DFT results

1. Sn2Ge3Si3 [Cm], uniaxial [001] strain of -0.8%: DFT-PBE volume 25.2 Å³/atom
2. SnSiO4 [I-4]: PBE+D3(BJ) (remark: doubtful) hole mass (harmonic mean over directions) 4.470 m_e
3. MoSeTe [P-6m2]: DFT (LDA) hole mass (harmonic mean over directions) 0.726 m_e, shear modulus (Hill average) 39.04 GPa, Young's modulus (Hill average) 93.21 GPa, elastic constant C11 168.2 GPa, elastic constant C12 39.11 GPa
4. Sn3Ge5 [P-43m]: DFT (LDA) (remark: doubtful) density of states within about 0.2 eV of the Fermi level 0.054 states/eV per atom